First-principles data

With MACE-MPA-0 (machine-learned potential), we obtain for LiAgSO<sub>4</sub> (I-4, #82) a K<sub>0</sub> of 40 GPa.

Calculations on V<sub>3</sub>Mo<sub>2</sub>Ru (P4/mmm, #123) with MACE-MPA-0 (machine-learned potential) yield a cell volume per atom of 14.3 A^3/atom.